Relaxed structures from a DFT study of interstitial C near the interface of nitrided SiO2 on the polar faces of 4H-SiC

They can include metastable forms and reference structures, such as a clean host or a free molecule. Learned potentials proposed many of the starting structures, and made any amorphous part.

A periodic cell (C84H3N13O62Si122, charge -2), relaxed in r2SCAN:
284
Lattice="11.0972 0 0 -0.4268 11.089 0 -0.4669 -0.38 26.8402" pbc="T T T"
C 7.982 0.722 0.564
C 2.032 2.06 0.726
C 3.305 7.313 0.71
C 0.228 7.944 0.699
C 10.135 2.94 0.814
N 5.01 1.386 0.947
C 1.221 5.058 0.874
C 6.179 6.499 0.931
N 8.406 8.897 0.948
N 5.405 9.57 0.899
N 10.564 10.995 0.913
N 7.098 3.62 0.992
N 4.177 4.272 0.99
N 2.453 10.258 0.953
N 9.293 5.788 1.068
Si 8.007 7.089 1.208
Si 9.733 1.145 1.321
Si 1.996 8.554 1.336
Si 10.058 9.312 1.305
Si 7.11 10.027 1.292
Si 1.584 0.333 1.38
Si 6.689 1.924 1.374
Si 3.756 2.591 1.384
Si 0.768 3.338 1.435
Si 2.948 5.521 1.428
Si 5.018 7.867 1.393
Si 4.146 10.762 1.384
Si 8.785 4.143 1.466
Si 5.825 4.781 1.457
Si -0.156 6.244 1.488
C 9.684 1.138 3.229
C 7.988 7.074 3.232
C 2.001 8.505 3.242
C 10.144 9.247 3.225
C 7.122 10.047 3.218
C 1.583 0.388 3.27
C 6.708 1.864 3.267
C 3.712 2.594 3.282
C 0.747 3.341 3.305
C 8.83 4.087 3.328
C 5.846 4.821 3.335
C 2.884 5.574 3.304
C -0.107 6.298 3.34
C 4.975 7.797 3.284
C 4.14 10.741 3.277
Si 6.717 8.292 3.849
Si 6.274 0.149 3.898
Si 3.29 0.877 3.908
Si 0.299 1.61 3.892
Si 8.404 2.359 3.9
Si 5.425 3.094 3.922
Si 2.457 3.838 3.917
Si 10.543 4.573 3.929
Si 7.558 5.358 3.898
Si 4.582 6.068 3.926
Si 1.596 6.796 3.915
Si 9.672 7.54 3.887
Si 3.704 9.018 3.903
Si 0.727 9.742 3.882
Si 8.839 10.487 3.851
C 6.27 0.14 5.805
C 3.285 0.878 5.807
C 0.297 1.611 5.79
C 8.408 2.35 5.801
C 5.428 3.09 5.814
C 2.445 3.838 5.809
C 10.548 4.572 5.814
C 7.554 5.33 5.805
C 4.575 6.063 5.817
C 1.59 6.797 5.814
C 9.686 7.54 5.795
C 6.696 8.283 5.781
C 3.701 9.016 5.809
C 0.727 9.74 5.788
C 8.835 10.482 5.766
Si 1.578 0.374 6.405
Si 9.686 1.111 6.399
Si 6.703 1.86 6.427
Si 3.725 2.605 6.421
Si 0.733 3.34 6.41
Si 8.828 4.09 6.404
Si 5.853 4.826 6.423
Si 2.874 5.567 6.424
Si -0.131 6.311 6.409
Si 7.977 7.053 6.414
Si 4.995 7.789 6.419
Si 2.004 8.519 6.434
Si 10.114 9.258 6.409
Si 7.126 9.996 6.406
Si 4.137 10.737 6.429
C 1.582 0.371 8.293
C 9.689 1.109 8.286
C 6.706 1.868 8.324
C 3.73 2.609 8.306
C 0.734 3.342 8.3
C 8.826 4.094 8.288
C 5.849 4.826 8.323
C 2.876 5.567 8.309
C -0.134 6.313 8.296
C 7.981 7.049 8.32
C 4.992 7.783 8.322
C 2.002 8.517 8.337
C 10.118 9.264 8.314
C 7.127 9.999 8.312
C 4.139 10.734 8.33
Si -0.118 -0.101 8.939
Si 7.985 0.632 8.941
Si 4.997 1.373 8.948
Si 2.031 2.086 8.896
Si 10.092 2.844 8.873
Si 7.131 3.599 8.942
Si 1.161 5.1 8.897
Si 9.266 5.81 8.934
Si 6.273 6.552 8.947
Si 8.411 8.776 8.942
Si 4.144 4.333 8.954
Si 3.288 7.286 8.962
Si 0.289 8.027 8.956
Si 5.421 9.501 8.953
Si 2.428 10.241 8.961
C 10.087 2.843 10.728
C 7.988 0.637 10.842
C 4.994 1.374 10.846
C 2.043 2.077 10.762
C 7.139 3.604 10.842
C 1.163 5.111 10.764
C 9.272 5.807 10.844
C 8.415 8.785 10.843
C -0.109 -0.089 10.851
C 4.148 4.334 10.868
C 6.275 6.552 10.85
C 3.281 7.277 10.872
C 0.279 8.025 10.868
C 5.415 9.491 10.858
C 2.423 10.235 10.875
Si 0.731 3.341 11.167
Si 9.707 1.152 11.445
Si 6.703 1.878 11.448
Si 8.866 4.068 11.447
Si 7.991 7.054 11.443
Si 1.593 0.403 11.509
Si 3.702 2.605 11.471
Si 5.865 4.828 11.483
Si 2.843 5.547 11.495
Si -0.12 6.283 11.493
Si 4.986 7.758 11.498
Si 1.985 8.501 11.491
Si 10.118 9.287 11.48
Si 7.12 10.004 11.461
Si 4.139 10.733 11.469
C 0.732 3.331 12.895
C 9.723 1.177 13.348
C 6.682 1.887 13.322
C 7.998 7.064 13.312
C 3.686 2.616 13.383
C 8.901 4.056 13.372
C 5.902 4.835 13.405
C 2.823 5.509 13.433
C 4.968 7.726 13.426
C 1.967 8.494 13.381
C 10.113 9.319 13.394
C 7.112 10.013 13.353
C 4.138 10.717 13.363
C 1.592 0.423 13.502
C -0.129 6.258 13.451
Si 0.356 1.839 13.921
Si 8.405 2.364 13.931
Si 2.214 3.743 13.906
Si -0.376 4.389 13.915
Si 7.66 5.336 13.931
Si 3.686 8.989 13.932
Si 6.255 0.162 13.952
Si 3.333 0.892 14.007
Si 5.419 3.129 13.994
Si 9.678 7.59 13.957
Si 6.698 8.267 13.98
Si 8.807 10.559 13.953
Si 4.547 5.967 14.059
Si 1.567 6.74 14.076
Si 0.717 9.755 14.074
C 0.734 3.305 15.216
H 6.711 8.258 15.462
O 3.631 0.966 15.64
O 8.384 2.195 15.576
O 7.945 5.463 15.551
O 3.494 8.948 15.56
O 8.554 10.739 15.594
N 6.301 0.407 15.702
O 4.534 5.679 15.705
N 9.511 7.788 15.673
N 5.372 3.1 15.76
N 0.741 9.442 15.828
N 1.633 6.807 15.859
Si 7.923 0.756 16.199
Si 5.053 1.46 16.293
H 0.719 3.281 16.306
Si 2.136 8.447 16.291
Si 8.982 6.338 16.431
Si 5 4.492 16.73
O 10.348 5.457 16.714
Si -0.615 8.785 16.701
Si 0.613 6.265 17.164
O 6.116 5.175 17.7
O 8.207 6.808 17.742
O 0.034 7.691 17.725
O 7.933 0.866 17.781
O 3.914 3.924 17.84
O 2.594 8.439 17.82
O 9.772 9.697 17.835
O 4.894 1.502 17.91
Si 6.867 6.35 18.509
O 1.19 5.659 18.574
O 5.939 7.669 18.691
O 0.262 0.664 18.849
Si 3.996 2.578 18.755
O 2.508 1.995 18.987
Si 10.009 10.465 19.233
Si 7.626 0.377 19.28
O 6.018 10.346 19.304
Si 2.459 8.864 19.356
O 2.059 10.432 19.376
Si 1.707 0.749 19.589
Si 5.526 8.844 19.733
O 8.563 10.806 19.799
O 7.444 5.763 19.887
Si 0.696 6.366 19.992
O 3.937 8.792 19.99
O 7.444 1.733 20.134
O 10.157 6.189 20.054
O 1.425 7.838 20.076
O 4.657 2.778 20.204
O -0.372 9.805 20.566
Si 8.817 5.519 20.717
O 8.948 3.892 20.873
O 6.221 8.46 21.126
O 1.399 0.866 21.187
Si 7.947 2.702 21.349
O 1.223 5.627 21.328
Si 5.171 2.554 21.719
Si 0.204 10.664 21.847
O 6.564 3.364 21.894
O 5.508 1.014 22.111
O 8.577 6.217 22.126
O 7.568 10.424 22.173
O 8.675 1.821 22.495
Si 6.57 9.2 22.507
O 4.019 2.971 22.739
O 10.508 0.007 22.784
O 1.272 9.907 22.797
Si 1.352 5.719 22.938
Si 8.955 0.309 23.023
O 5.272 9.796 23.248
O 1.952 4.312 23.394
O 2.252 6.956 23.419
O 7.272 8.154 23.448
Si 5.287 0.235 23.523
Si 7.812 6.648 23.474
O 6.58 5.634 23.723
O -0.021 5.901 23.713
O 3.718 0.261 23.823
Si 3.238 3.589 24
Si 2.061 10.365 24.153
O 4.585 7.22 24.277
O 8.61 -0.002 24.584
O 8.939 6.789 24.575
O 4.265 4.607 24.685
Si 5.326 5.829 24.746
Si 3.059 7.518 24.703
O 6.144 0.863 24.763
O 2.658 9.066 24.88
O 1.518 0.134 25.114
O 2.642 2.528 25.061
Si 10.223 6.038 25.075
O -0.048 2.195 25.218
O 8.273 2.352 25.348
Si 7.595 0.861 25.541
O 9.875 4.491 25.469
Si 1.421 1.654 25.696
Si 9.72 2.924 25.845
O 2.76 6.729 26.097
O -0.161 7.09 26.126
O 7.257 6.622 26.278
C 6.033 6.078 26.355
H 0.792 4.683 26.623

A periodic cell (C84H3N13O62Si122, charge -2), relaxed in r2SCAN:
284
Lattice="11.0972 0 0 -0.4268 11.089 0 -0.4669 -0.38 26.8402" pbc="T T T"
C 6.522 5.845 0.423
C 7.995 0.671 0.551
C 6.429 7.257 0.583
C 1.995 2.047 0.723
C 3.32 7.289 0.736
C 0.253 7.993 0.706
C 10.093 2.985 0.796
C 1.223 5.076 0.869
N 9.312 5.92 0.941
N 8.501 8.93 0.913
N 5.378 9.721 0.937
N 10.574 11.028 0.923
N 4.952 1.37 0.962
N 7.06 3.382 0.973
N 4.105 4.2 0.989
N 2.442 10.262 0.976
Si 7.13 10.011 1.248
Si 9.721 1.174 1.307
Si 8.037 7.188 1.3
Si 5.039 7.999 1.291
Si 2.015 8.554 1.346
Si 10.106 9.356 1.32
Si 1.574 0.34 1.391
Si 6.659 1.785 1.375
Si 3.7 2.558 1.389
Si 0.731 3.356 1.414
Si 8.629 4.261 1.363
Si 5.821 4.57 1.369
Si 2.958 5.507 1.43
Si 4.11 10.8 1.42
Si -0.139 6.289 1.452
C 9.669 1.149 3.218
C 7.985 7.078 3.241
C 4.958 7.819 3.237
C 10.143 9.264 3.241
C 7.124 10.033 3.2
C 1.57 0.392 3.285
C 6.683 1.825 3.275
C 3.684 2.583 3.292
C 0.728 3.347 3.292
C 8.801 4.111 3.26
C 5.829 4.821 3.256
C 2.87 5.57 3.302
C -0.122 6.304 3.315
C 1.985 8.51 3.254
C 4.11 10.746 3.311
Si 7.535 5.357 3.838
Si 6.694 8.296 3.829
Si 8.828 10.494 3.84
Si 6.261 0.124 3.9
Si 3.27 0.878 3.928
Si 0.283 1.621 3.882
Si 8.384 2.375 3.858
Si 5.407 3.092 3.888
Si 2.438 3.841 3.909
Si 10.514 4.579 3.886
Si 4.578 6.081 3.863
Si 1.583 6.796 3.901
Si 9.674 7.55 3.881
Si 3.694 9.017 3.897
Si 0.721 9.749 3.893
C 6.262 0.138 5.809
C 3.275 0.885 5.824
C 0.286 1.62 5.786
C 8.397 2.365 5.774
C 5.418 3.103 5.791
C 2.431 3.845 5.804
C 10.53 4.581 5.788
C 7.539 5.338 5.771
C 4.571 6.071 5.782
C 1.577 6.802 5.806
C 9.678 7.549 5.79
C 6.687 8.29 5.77
C 3.692 9.017 5.811
C 0.721 9.748 5.798
C 8.826 10.492 5.763
Si 1.567 0.383 6.404
Si 9.673 1.124 6.38
Si 6.695 1.868 6.402
Si 3.714 2.615 6.408
Si 0.717 3.351 6.394
Si 8.811 4.102 6.375
Si 5.844 4.838 6.395
Si 2.869 5.575 6.399
Si -0.142 6.315 6.392
Si 7.966 7.055 6.39
Si 4.987 7.791 6.402
Si 1.996 8.522 6.428
Si 10.105 9.266 6.401
Si 7.119 10 6.399
Si 4.127 10.737 6.425
C 1.571 0.376 8.294
C 9.677 1.116 8.275
C 6.696 1.872 8.309
C 3.723 2.616 8.299
C 0.724 3.349 8.291
C 8.815 4.1 8.271
C 5.84 4.832 8.306
C 2.87 5.573 8.295
C -0.143 6.317 8.286
C 7.972 7.052 8.308
C 4.985 7.784 8.314
C 1.994 8.519 8.336
C 10.108 9.269 8.311
C 7.119 10.001 8.309
C 4.129 10.737 8.33
Si -0.131 -0.096 8.929
Si 7.976 0.637 8.926
Si 4.989 1.377 8.936
Si 2.023 2.092 8.884
Si 10.08 2.85 8.857
Si 7.122 3.604 8.923
Si 4.138 4.339 8.939
Si 1.155 5.106 8.881
Si 9.257 5.813 8.919
Si 6.266 6.554 8.934
Si 0.28 8.029 8.946
Si 8.403 8.777 8.932
Si 5.412 9.501 8.943
Si 3.281 7.288 8.951
Si 2.418 10.244 8.954
C 10.078 2.845 10.717
C -0.119 -0.089 10.845
C 7.98 0.641 10.835
C 4.986 1.375 10.841
C 2.036 2.078 10.754
C 7.131 3.605 10.832
C 1.158 5.115 10.754
C 9.264 5.808 10.836
C 6.27 6.552 10.843
C 8.408 8.785 10.838
C 4.141 4.338 10.86
C 3.274 7.278 10.869
C 0.271 8.025 10.866
C 5.407 9.49 10.853
C 2.415 10.237 10.874
Si 0.723 3.344 11.15
Si 9.7 1.152 11.434
Si 6.694 1.881 11.439
Si 8.857 4.072 11.434
Si 7.984 7.054 11.436
Si 1.581 0.403 11.498
Si 3.698 2.61 11.459
Si 5.86 4.83 11.476
Si 2.839 5.549 11.486
Si -0.128 6.284 11.484
Si 4.981 7.757 11.492
Si 1.978 8.502 11.487
Si 10.111 9.288 11.475
Si 7.114 10.005 11.452
Si 4.134 10.734 11.46
C 0.728 3.336 12.88
C 9.719 1.177 13.342
C 6.68 1.889 13.315
C 7.995 7.064 13.31
C 7.108 10.014 13.347
C 3.683 2.618 13.377
C 8.895 4.055 13.364
C 5.901 4.837 13.402
C 2.821 5.509 13.434
C 4.965 7.726 13.423
C 1.964 8.492 13.379
C 10.109 9.319 13.395
C 4.133 10.718 13.356
C 1.585 0.424 13.499
C -0.133 6.259 13.45
Si 6.253 0.164 13.945
Si 0.352 1.845 13.902
Si 8.401 2.364 13.932
Si 2.208 3.742 13.893
Si -0.38 4.39 13.904
Si 7.66 5.337 13.931
Si 3.682 8.989 13.931
Si 8.801 10.559 13.95
Si 3.328 0.893 14.004
Si 5.418 3.132 13.992
Si 9.674 7.59 13.963
Si 6.695 8.269 13.976
Si 4.547 5.966 14.062
Si 1.564 6.738 14.085
Si 0.716 9.751 14.074
C 0.729 3.307 15.202
O 7.959 5.459 15.549
H 6.71 8.263 15.458
O 3.631 0.968 15.632
O 8.382 2.193 15.576
O 3.493 8.95 15.558
O 8.554 10.74 15.59
N 6.299 0.406 15.694
O 4.545 5.674 15.709
N 9.512 7.784 15.681
N 5.374 3.1 15.758
N 0.744 9.436 15.827
N 1.637 6.802 15.867
Si 7.92 0.753 16.202
Si 5.052 1.458 16.289
H 0.714 3.282 16.291
Si 2.14 8.443 16.297
Si 8.992 6.33 16.442
Si 5.01 4.488 16.741
O 10.362 5.453 16.722
Si -0.609 8.783 16.709
Si 0.624 6.261 17.188
O 6.123 5.168 17.72
O 0.042 7.689 17.732
O 7.919 0.857 17.783
O 3.92 3.912 17.843
O 8.217 6.784 17.757
O 2.608 8.426 17.824
O 9.791 9.703 17.841
O 4.89 1.488 17.902
Si 6.877 6.343 18.536
O 1.2 5.66 18.602
O 5.95 7.663 18.707
Si 4.002 2.564 18.759
O 0.276 0.66 18.884
O 2.515 1.983 19.006
Si 7.626 0.367 19.29
O 6.023 10.332 19.318
Si 10.022 10.459 19.251
Si 2.474 8.851 19.363
O 2.075 10.418 19.368
Si 1.725 0.731 19.615
Si 5.54 8.831 19.76
O 8.57 10.8 19.793
O 7.451 5.796 19.934
O 10.165 6.162 20.047
Si 0.702 6.362 20.03
O 3.949 8.773 20.006
O 7.433 1.717 20.146
O 1.435 7.834 20.084
O 4.684 2.751 20.194
O -0.366 9.79 20.583
Si 8.833 5.505 20.739
O 8.909 3.877 20.875
O 6.243 8.449 21.149
O 1.441 0.82 21.218
Si 7.918 2.684 21.37
O 1.194 5.674 21.406
Si 5.122 2.523 21.736
O 6.527 3.315 21.934
Si 0.224 10.628 21.878
O 5.463 0.985 22.137
O 8.685 6.181 22.177
O 7.59 10.439 22.158
O 8.687 1.82 22.5
Si 6.639 9.191 22.521
O 3.891 2.961 22.659
O 10.526 0.002 22.797
O 1.271 9.84 22.828
Si 8.972 0.311 23.035
Si 1.326 5.757 23.026
O 5.338 9.753 23.287
O 6.443 5.701 23.447
Si 7.787 6.595 23.447
O 7.434 8.161 23.419
Si 5.298 0.186 23.548
O 1.791 4.287 23.48
O 2.456 6.82 23.466
O 3.729 0.178 23.84
O -0.039 6.149 23.775
Si 3.139 3.556 23.964
Si 2.087 10.273 24.187
O 8.603 -0.018 24.582
O 4.206 4.572 24.589
Si 5.433 5.627 24.723
O 4.723 7.106 24.726
O 6.143 0.851 24.77
O 8.664 6.49 24.774
Si 3.141 7.414 24.814
O 2.731 8.975 24.876
O 2.609 2.455 25.019
Si 10.152 6.039 25.132
O 1.547 0.043 25.152
O -0.074 2.071 25.21
O 8.283 2.341 25.321
O 10.038 4.432 25.409
Si 7.596 0.856 25.545
Si 1.407 1.58 25.693
Si 9.739 2.891 25.827
O 6.396 5.094 25.901
O 2.578 6.684 26.147
O -0.274 7.175 26.125
H 0.806 4.693 26.619

A periodic cell (C84H3N13O62Si122, charge -2), relaxed in r2SCAN:
284
Lattice="11.0972 0 0 -0.4268 11.089 0 -0.4669 -0.38 26.8402" pbc="T T T"
C 7.985 0.683 0.556
C 2.031 2.063 0.713
C 3.311 7.281 0.704
C 0.222 7.949 0.701
C 10.12 2.948 0.804
C 6.366 6.485 0.761
N 5.006 1.37 0.939
C 1.214 5.062 0.875
N 8.393 8.781 0.887
N 5.405 9.553 0.86
N 2.45 10.249 0.945
N 10.544 10.972 0.902
N 4.194 4.282 0.971
N 7.077 3.568 1.051
N 9.274 5.845 1.069
Si 9.729 1.136 1.318
Si 5.085 7.817 1.297
Si 2.007 8.545 1.338
Si 10.053 9.286 1.299
Si 7.103 9.971 1.275
Si 1.574 0.326 1.366
Si 6.681 1.883 1.386
Si 3.762 2.59 1.369
Si 0.761 3.334 1.432
Si 8.761 4.144 1.433
Si 5.841 4.774 1.448
Si 2.953 5.512 1.436
Si 8.035 7.084 1.433
Si 4.147 10.745 1.364
Si -0.148 6.255 1.495
C 9.687 1.126 3.224
C 4.998 7.764 3.215
C 1.999 8.491 3.233
C 10.13 9.233 3.219
C 7.133 10.017 3.201
C 1.584 0.376 3.255
C 6.712 1.834 3.27
C 3.717 2.583 3.267
C 0.748 3.331 3.3
C 8.836 4.081 3.309
C 5.858 4.819 3.321
C 2.889 5.555 3.304
C -0.102 6.287 3.342
C 7.989 7.049 3.306
C 4.148 10.72 3.256
Si 6.701 8.286 3.849
Si 8.838 10.481 3.849
Si 6.283 0.122 3.89
Si 3.297 0.858 3.894
Si 0.302 1.599 3.88
Si 8.409 2.344 3.891
Si 5.434 3.075 3.908
Si 2.458 3.823 3.91
Si 10.547 4.559 3.927
Si 7.566 5.319 3.932
Si 4.587 6.059 3.908
Si 1.607 6.781 3.914
Si 9.697 7.526 3.917
Si 3.719 8.989 3.866
Si 0.73 9.731 3.872
C 6.283 0.12 5.795
C 3.297 0.86 5.793
C 0.308 1.596 5.781
C 8.42 2.339 5.793
C 5.437 3.077 5.8
C 2.455 3.821 5.803
C 10.556 4.558 5.811
C 7.563 5.311 5.817
C 4.588 6.048 5.804
C 1.599 6.779 5.809
C 9.698 7.529 5.807
C 6.704 8.268 5.778
C 3.719 8.991 5.781
C 0.735 9.726 5.777
C 8.844 10.468 5.763
Si 1.588 0.359 6.397
Si 9.697 1.099 6.394
Si 6.713 1.845 6.417
Si 3.734 2.587 6.413
Si 0.743 3.324 6.406
Si 8.839 4.073 6.41
Si 5.858 4.81 6.423
Si 2.885 5.551 6.417
Si -0.119 6.295 6.413
Si 7.985 7.039 6.419
Si 5.004 7.771 6.415
Si 2.016 8.503 6.422
Si 10.126 9.249 6.413
Si 7.136 9.982 6.405
Si 4.147 10.716 6.415
C 1.589 0.359 8.287
C 9.695 1.097 8.28
C 6.712 1.855 8.314
C 3.736 2.596 8.299
C 0.74 3.329 8.294
C 8.833 4.081 8.289
C 5.852 4.814 8.321
C 2.882 5.554 8.302
C -0.127 6.301 8.297
C 7.986 7.038 8.321
C 4.998 7.77 8.315
C 2.009 8.505 8.326
C 10.124 9.255 8.316
C 7.133 9.986 8.307
C 4.144 10.719 8.319
Si -0.112 -0.111 8.938
Si 7.991 0.621 8.935
Si 5.002 1.359 8.94
Si 2.037 2.075 8.893
Si 10.099 2.832 8.872
Si 7.136 3.586 8.938
Si 1.168 5.087 8.896
Si 9.273 5.798 8.935
Si 6.276 6.54 8.947
Si 8.417 8.766 8.943
Si 5.425 9.488 8.947
Si 4.148 4.32 8.952
Si 3.293 7.274 8.957
Si 0.296 8.016 8.953
Si 2.435 10.228 8.955
C 10.091 2.833 10.727
C -0.107 -0.098 10.849
C 7.991 0.627 10.836
C 4.995 1.363 10.839
C 2.046 2.067 10.759
C 7.14 3.595 10.836
C 1.168 5.101 10.762
C 9.275 5.798 10.843
C 6.277 6.543 10.848
C 8.417 8.777 10.844
C 4.149 4.326 10.865
C 3.284 7.268 10.866
C 0.282 8.017 10.866
C 5.417 9.482 10.853
C 2.425 10.226 10.87
Si 0.735 3.332 11.168
Si 9.709 1.144 11.444
Si 6.705 1.869 11.443
Si 8.87 4.059 11.445
Si 7.992 7.045 11.441
Si 1.594 0.394 11.506
Si 3.705 2.596 11.467
Si 5.867 4.819 11.479
Si 2.845 5.539 11.495
Si -0.114 6.273 11.493
Si 4.988 7.751 11.495
Si 1.988 8.491 11.49
Si 10.121 9.279 11.479
Si 7.122 9.996 11.459
Si 4.142 10.722 11.464
C 0.737 3.322 12.896
C 9.726 1.168 13.346
C 6.685 1.88 13.315
C 8.001 7.053 13.312
C 3.691 2.606 13.379
C 8.903 4.049 13.368
C 5.906 4.827 13.401
C 2.828 5.5 13.436
C -0.125 6.25 13.45
C 4.971 7.718 13.424
C 1.969 8.483 13.381
C 10.114 9.31 13.397
C 7.114 10.005 13.352
C 4.139 10.708 13.36
C 1.595 0.413 13.499
Si 6.256 0.156 13.946
Si 0.358 1.829 13.922
Si 8.407 2.357 13.922
Si 2.219 3.733 13.909
Si -0.374 4.381 13.912
Si 7.663 5.326 13.932
Si 3.687 8.98 13.93
Si 3.335 0.883 14.004
Si 5.423 3.122 13.99
Si 9.681 7.578 13.958
Si 6.701 8.259 13.976
Si 8.807 10.553 13.956
Si 4.553 5.961 14.056
Si 1.569 6.73 14.078
Si 0.721 9.745 14.073
C 0.736 3.296 15.217
H 6.713 8.25 15.459
O 3.631 0.962 15.637
O 8.384 2.196 15.569
O 7.938 5.452 15.555
O 3.494 8.934 15.56
O 8.549 10.741 15.597
N 6.3 0.405 15.696
O 4.552 5.685 15.704
N 9.508 7.774 15.675
N 5.377 3.101 15.758
N 0.741 9.431 15.829
N 1.629 6.794 15.868
Si 7.918 0.762 16.195
Si 5.053 1.459 16.285
H 0.72 3.273 16.307
Si 2.136 8.435 16.293
Si 8.975 6.326 16.437
Si 5.006 4.495 16.729
O 10.342 5.45 16.731
Si -0.619 8.777 16.698
Si 0.606 6.259 17.177
O 6.104 5.181 17.725
O 8.198 6.795 17.749
O 0.031 7.69 17.731
O 7.903 0.901 17.776
O 3.907 3.928 17.826
O 2.596 8.425 17.824
O 9.753 9.688 17.824
O 4.889 1.502 17.902
Si 6.847 6.375 18.516
O 1.164 5.665 18.605
Si 3.98 2.578 18.733
O 5.922 7.701 18.674
O 0.25 0.666 18.811
O 2.488 1.998 18.941
Si 9.988 10.479 19.206
Si 7.599 0.407 19.275
O 5.996 10.37 19.303
Si 2.45 8.869 19.353
O 2.045 10.435 19.353
Si 1.692 0.753 19.551
Si 5.514 8.865 19.729
O 8.975 -0.247 19.769
O 7.4 5.855 19.935
O 10.111 6.226 20.048
Si 0.653 6.395 20.005
O 3.926 8.805 20.001
O 7.397 1.75 20.146
O 1.41 7.854 20.084
O 4.623 2.768 20.189
O -0.4 9.826 20.548
Si 8.782 5.554 20.728
O 8.868 3.925 20.85
O 1.386 0.886 21.149
O 6.229 8.487 21.118
Si 7.873 2.739 21.354
O 1.125 5.678 21.376
Si 5.079 2.577 21.725
Si 0.174 10.7 21.818
O 6.481 3.381 21.909
O 7.526 10.536 22.107
O 5.418 1.048 22.156
O 8.613 6.195 22.184
O 8.634 1.896 22.51
Si 6.609 9.264 22.47
O 10.478 0.076 22.739
O 3.857 3.023 22.66
O 1.227 9.936 22.779
Si 8.927 0.374 22.997
Si 1.221 5.773 22.987
O 5.302 9.799 23.243
Si 7.741 6.696 23.433
O 2.287 6.893 23.442
O 7.453 8.275 23.376
Si 5.267 0.223 23.549
O 1.721 4.322 23.459
O 6.335 5.898 23.455
O -0.152 6.129 23.734
O 3.705 0.195 23.878
Si 3.099 3.648 23.937
Si 1.992 10.365 24.157
O 8.583 -0.01 24.543
O 4.124 4.749 24.496
O 4.533 7.387 24.603
Si 5.237 5.916 24.651
O 6.127 0.854 24.78
O 8.621 6.612 24.765
Si 2.938 7.521 24.781
O 2.461 9.041 24.921
O 2.624 2.562 25.037
O 1.47 0.166 25.098
Si 10.08 6.066 25.11
O -0.065 2.197 25.211
O 8.279 2.322 25.341
Si 7.59 0.843 25.535
O 9.938 4.486 25.458
Si 1.407 1.682 25.686
Si 9.707 2.927 25.836
O 7.093 4.825 25.928
O 2.549 6.683 26.116
O -0.298 7.142 26.124
C 6.15 5.615 26.193
H 0.779 4.701 26.624
